Q: What does r²SCAN+rVV10 give for inverse perovskite Ba3PbO (space group Pm-3m)?
A: The heat of formation is -1.65 eV atom⁻¹.